First-principles data

Pd3Ti(100) (I4/mmm), slab thickness = 3.9 Å
functional: HSE06
DOS near E_F (about ±0.2 eV): 0.550 states/eV per atom

BiSrBaAt (R3m), strontium-site sodium (Na_Sr), sublattice concentration 1/7
functional: HSE06
calculated maximum bandgap in the neighbourhood of the Fermi energy: 1.042 eV
total spin moment per cell: 1 μB
largest single-site spin moment (m_max): 0.100 μB

Sn2BiSb3Te8 (Cm), neutral Te interstitial, 42-atom cell, from the pure elements
functional: rVV10
formation enthalpy: 1.53 eV

Zn3WZr4 (P4/mmm), zinc-site aluminum (Al_Zn) (next to 1 W, 5 Zn and 8 Zr), sublattice concentration 1/12
functional: r2SCAN+rVV10
DOS near E_F (about ±0.4 eV): 0.633 states/eV per atom